DFT results

formula & space group & system & functional & remark & result \\
\hline
GeAs2O7 & P-1 & (110) surface, ending in half a plane of O over As, from the bulk band edges & HSE & - & VBM depth below vacuum 10.82 eV \\
YCo$_3$O$_6$ & #12 & H at an interstitial site, in equilibrium with the host's decomposition products & r²SCAN with HSE06 band edges & - & formation energy ΔE$_f$ with the Fermi level at the center of the bandgap 1.72 eV \\
marcasite-type FeSe$_2$ & - & self-trapped electron polaron & r²SCAN & no self-trapped carrier was found & stabilisation energy of the self-trapped state 0.00 eV \\
Ba$_3$N (10-10) surface & #193 & terminated by Ba over BaN & r²SCAN+rVV10 & - & WF 2.67 eV \\